{"compound": "CsTa(PO4)2", "space_group": "R-3", "system": "temperature: 300", "method": "DFT-r2SCAN", "highest principal lattice thermal conductivity (LTC) at room temperature from an r2SCAN phonon BTE calculation [W/(m K)]": 1.88, "isotope-pure κ_ph at room temperature, averaged over directions (BTE, r2SCAN) [W/(m K)]": 1.49, "four-phonon scattering rate of heat-carrying phonons normalized to their total rate at room temperature (Boltzmann equation, r2SCAN functional) [%]": 27, "cutoff MFP giving half of the total lattice thermal conductivity at room temperature by the BTE with the r2SCAN meta-GGA [nm]": 5.4}
{"compound": "Dy2OS2", "space_group": "Pnma", "method": "DFT-r2SCAN", "highest principal lattice thermal conductivity (LTC) at room temperature from an r2SCAN phonon BTE calculation [W/(m K)]": 7.06, "cutoff MFP giving half of the total lattice thermal conductivity at room temperature by the BTE with the r2SCAN meta-GGA [nm]": 42.3, "isotope-pure κ_ph at room temperature, averaged over directions (BTE, r2SCAN) [W/(m K)]": 4.39, "four-phonon scattering rate of heat-carrying phonons normalized to their total rate at room temperature (Boltzmann equation, r2SCAN functional) [%]": 5}
{"compound": "La2Pd2O5", "space_group": "P42/m", "method": "DFT-r2SCAN", "highest principal lattice thermal conductivity (LTC) at room temperature from an r2SCAN phonon BTE calculation [W/(m K)]": 10.40, "cutoff MFP giving half of the total lattice thermal conductivity at room temperature by the BTE with the r2SCAN meta-GGA [nm]": 78.3, "isotope-pure κ_ph at room temperature, averaged over directions (BTE, r2SCAN) [W/(m K)]": 8.55, "four-phonon scattering rate of heat-carrying phonons normalized to their total rate at room temperature (Boltzmann equation, r2SCAN functional) [%]": 4}
{"compound": "dirhodium trioxide (Rh2O3)", "space_group": "R-3c", "system": "temperature: 300", "method": "DFT-r2SCAN", "highest principal lattice thermal conductivity (LTC) at room temperature from an r2SCAN phonon BTE calculation [W/(m K)]": 67.22, "isotope-pure κ_ph at room temperature, averaged over directions (BTE, r2SCAN) [W/(m K)]": 66.27, "four-phonon scattering rate of heat-carrying phonons normalized to their total rate at room temperature (Boltzmann equation, r2SCAN functional) [%]": 2, "cutoff MFP giving half of the total lattice thermal conductivity at room temperature by the BTE with the r2SCAN meta-GGA [nm]": 168.4}
{"compound": "LiBeAs", "space_group": "P4/nmm", "system": "temperature: 300", "method": "DFT-r2SCAN", "highest principal lattice thermal conductivity (LTC) at room temperature from an r2SCAN phonon BTE calculation [W/(m K)]": 10.47, "isotope-pure κ_ph at room temperature, averaged over directions (BTE, r2SCAN) [W/(m K)]": 8.58, "four-phonon scattering rate of heat-carrying phonons normalized to their total rate at room temperature (Boltzmann equation, r2SCAN functional) [%]": 10, "cutoff MFP giving half of the total lattice thermal conductivity at room temperature by the BTE with the r2SCAN meta-GGA [nm]": 19.0, "κ_lat along the a axis at room temperature from the phonon Boltzmann equation in r2SCAN [W/(m K)]": 10.47, "lattice thermal cond. κ_latt ∥ b (T = 300 K, r2SCAN, Boltzmann eq.) [W/(m K)]": 10.47}
{"compound": "double perovskite barium indium niobate", "system": "temperature: 300", "method": "DFT-r2SCAN", "highest principal lattice thermal conductivity (LTC) at room temperature from an r2SCAN phonon BTE calculation [W/(m K)]": 5.57, "isotope-pure κ_ph at room temperature, averaged over directions (BTE, r2SCAN) [W/(m K)]": 5.58, "r2SCAN average phonon linewidth-to-frequency ratio at room temperature [%]": 2.5, "four-phonon scattering rate of heat-carrying phonons normalized to their total rate at room temperature (Boltzmann equation, r2SCAN functional) [%]": 14, "cutoff MFP giving half of the total lattice thermal conductivity at room temperature by the BTE with the r2SCAN meta-GGA [nm]": 9.3}
{"compound": "LBO (LBO)", "method": "DFT-r2SCAN", "highest principal lattice thermal conductivity (LTC) at room temperature from an r2SCAN phonon BTE calculation [W/(m K)]": 7.07, "cutoff MFP giving half of the total lattice thermal conductivity at room temperature by the BTE with the r2SCAN meta-GGA [nm]": 28.2, "isotope-pure κ_ph at room temperature, averaged over directions (BTE, r2SCAN) [W/(m K)]": 5.87, "four-phonon scattering rate of heat-carrying phonons normalized to their total rate at room temperature (Boltzmann equation, r2SCAN functional) [%]": 8}
{"compound": "Na2Be2AsP", "space_group": "Pmmn", "method": "DFT-r2SCAN", "highest principal lattice thermal conductivity (LTC) at room temperature from an r2SCAN phonon BTE calculation [W/(m K)]": 14.43, "cutoff MFP giving half of the total lattice thermal conductivity at room temperature by the BTE with the r2SCAN meta-GGA [nm]": 32.8, "isotope-pure κ_ph at room temperature, averaged over directions (BTE, r2SCAN) [W/(m K)]": 8.87, "four-phonon scattering rate of heat-carrying phonons normalized to their total rate at room temperature (Boltzmann equation, r2SCAN functional) [%]": 22}